Simulation summary

Calculations on the gas-phase dissociation Ta(CH2SiMe3)Cl4⁻ → TaCl4⁻ + CH2SiMe3 with ωB97M-V//ωB97X-D3(BJ) (remark: not checked against measurements; a ground state's spin is unsure) yield an energy of dissociation at 0 K of 2.97 eV.
Calculations on the gas-phase dissociation SeH(NMe2)⁺ → SeH + NMe2⁺ (rearranged) with ωB97M-V//ωB97X-D3(BJ) (remark: not checked against measurements) yield an energy of dissociation at 0 K of 0.02 eV.
With ωB97M-V//ωB97X-D3(BJ), we obtain for Fe(CO)4⁺ formation via neutral loss of N2 from Fe(CO)4(N2)⁺ in the gas phase (remark: not checked against measurements; far from the other functionals; the double hybrid and the other functionals disagree; a ground state's spin is unsure) an energy of dissociation at 0 K of 0.42 eV.
With ωB97M-V//ωB97X-D3(BJ), we obtain for the gas-phase dissociation Cu(nacnac)(SMe2)⁻ (in loosely held pieces) → Cu(SMe2)⁻ (as loosely held pieces) + nacnac (nacnac: N,N'-dimethyl-2,4-pentanediiminato) (remark: not checked against measurements; a ground state's spin is unsure; the ion is at best metastable; a dipole-bound anion wouldn't show in this basis) an energy of dissociation at 0 K of 2.35 eV.
Calculations on the gas-phase dissociation VH(OEt)3⁻ → VH(OEt)2 + OEt⁻ with ωB97M-V//ωB97X-D3(BJ) (remark: not checked against measurements) yield an energy of dissociation at 0 K of 3.28 eV.
With ωB97M-V//ωB97X-D3(BJ), we obtain for the gas-phase dissociation Sc(OAc)3⁺ (rearranged) → Sc(OAc)2 + OAc⁺ (rearranged) (remark: not checked against measurements) an energy of dissociation at 0 K of 3.73 eV.
With ωB97M-V//ωB97X-D3(BJ), we obtain for the gas-phase dissociation MnCp(CO)2(OH2)⁻ (in loosely held pieces) → Mn(CO)2(OH2) + Cp⁻ (remark: not checked against measurements; the double hybrid and the other functionals disagree; spin-contaminated) an energy of dissociation at 0 K of 3.10 eV.
With ωB97M-V//ωB97X-D3(BJ), we obtain for the gas-phase dissociation Hf(iPr)(NMe2)3⁺ → Hf(NMe2)3⁺ + iPr (remark: not checked against measurements) an energy of dissociation at 0 K of 1.40 eV.
Calculations on the gas-phase dissociation MnCp(CO)2(NH3)⁺ → MnCp(CO)2 + NH3⁺ with ωB97M-V//ωB97X-D3(BJ) (remark: not checked against measurements; the double hybrid and the other functionals disagree; a ground state's spin is unsure) yield an energy of dissociation at 0 K of 5.04 eV.
With ωB97M-V//ωB97X-D3(BJ), we obtain for the gas-phase dissociation Zr(OMe)4(OMe2)⁻ (in loosely held pieces) → Zr(OMe)3(OMe2)⁻ (as loosely held pieces) + OCH3 (remark: not checked against measurements) an energy of dissociation at 0 K of 5.83 eV.
Calculations on the gas-phase dissociation Hf(NMe2)3(OSiH3)⁻ → Hf(NMe2)3⁻ + SiH3O with ωB97M-V//ωB97X-D3(BJ) (remark: not checked against measurements; the ion is at best metastable) yield an energy of dissociation at 0 K of 5.52 eV.
Calculations on the gas-phase dissociation SiCl3(hmds)⁺ → SiCl3⁺ + hmds (hmds: bis(trimethylsilyl)amido) with ωB97M-V//ωB97X-D3(BJ) (remark: not checked against measurements) yield an energy of dissociation at 0 K of 3.89 eV.
Calculations on the gas-phase dissociation Y(NH2)(OiPr)2⁺ → Y(NH2)(OiPr) + OiPr⁺ (rearranged) with ωB97M-V//ωB97X-D3(BJ) (remark: not checked against measurements) yield an energy of dissociation at 0 K of 2.56 eV.
Calculations on the gas-phase dissociation NbF4(NHtBu)⁻ → NbF4⁻ + NHtBu with ωB97M-V//ωB97X-D3(BJ) (remark: not checked against measurements) yield an energy of dissociation at 0 K of 3.36 eV.
With ωB97M-V//ωB97X-D3(BJ), we obtain for the gas-phase dissociation Nb(NMe2)2⁺ → Nb(NMe2) + NMe2⁺ (rearranged) (remark: not checked against measurements) an energy of dissociation at 0 K of 3.65 eV.
Calculations on loss of neutral BCl2 from BCl2(NiPr2)⁺ in the gas phase, leaving rearranged NiPr2⁺ with ωB97M-V//ωB97X-D3(BJ) (remark: not checked against measurements) yield an energy of dissociation at 0 K of 1.34 eV.
With ωB97M-V//ωB97X-D3(BJ), we obtain for the gas-phase dissociation Cu(OH)(iPr-amd)⁻ (rearranged) → Cu(iPr-amd)⁻ (rearranged) + OH (iPr-amd: N,N'-diisopropylacetamidinato) (remark: not checked against measurements; the double hybrid and the other functionals disagree) an energy of dissociation at 0 K of 4.65 eV.
With ωB97M-V//ωB97X-D3(BJ), we obtain for the gas-phase dissociation TaCl3(OiPr)2⁻ → TaCl2(OiPr)2 + Cl⁻ (remark: not checked against measurements) an energy of dissociation at 0 K of 2.22 eV.
With ωB97M-V//ωB97X-D3(BJ), we obtain for the gas-phase dissociation MnCp(CO)(NH3)⁺ → MnCp(CO) + NH3⁺ (remark: not checked against measurements; a ground state's spin is unsure) an energy of dissociation at 0 K of 5.38 eV.
Calculations on the gas-phase dissociation SbH2(NEt2)⁺ → SbH2⁺ + NEt2 with ωB97M-V//ωB97X-D3(BJ) (remark: not checked against measurements; the ion is at best metastable) yield an energy of dissociation at 0 K of 3.21 eV.
With ωB97M-V//ωB97X-D3(BJ), we obtain for the gas-phase dissociation YCl2(NMe2)⁺ → YCl2 + NMe2⁺ (rearranged) (remark: not checked against measurements) an energy of dissociation at 0 K of 1.67 eV.
With ωB97M-V//ωB97X-D3(BJ), we obtain for the gas-phase dissociation Pt(CO)3(py)⁺ → Pt(CO)2(py)⁺ + CO (py: pyridine) (remark: not checked against measurements) an energy of dissociation at 0 K of 0.53 eV.
Calculations on the gas-phase dissociation Ga(NH2)(NHtBu)2⁻ → Ga(NHtBu)2 + NH2⁻ with ωB97M-V//ωB97X-D3(BJ) (remark: not checked against measurements; the ion is at best metastable) yield an energy of dissociation at 0 K of 3.01 eV.
Calculations on the gas-phase dissociation La(OH)(OiPr)2⁻ → La(OH)(OiPr) + OiPr⁻ with ωB97M-V//ωB97X-D3(BJ) (remark: not checked against measurements) yield an energy of dissociation at 0 K of 3.37 eV.
With ωB97M-V//ωB97X-D3(BJ), we obtain for the gas-phase dissociation ReO2(NMe2)⁺ → ReO2 + NMe2⁺ (rearranged) (remark: not checked against measurements) an energy of dissociation at 0 K of 1.74 eV.